Computed values

According to PBEsol + non-self-consistent spin-orbit coupling on rescaled r2SCAN geometries, a free-standing [101̄0] nanowire (d = 0.87 nm) of Os (P6₃/mmc) (20 atoms per repeat, 300 K, current along the wire) (remark: not checked against measurements; functionals differ widely on its moments) has a G_ball (ΔEF = -0.2 eV) of 3.30 G₀, a G_ball (ΔEF = -0.1 eV) of 4.56 G₀, a G_ball (ΔEF = +0.1 eV) of 4.99 G₀ and a G_ball (ΔEF = +0.2 eV) of 4.94 G₀.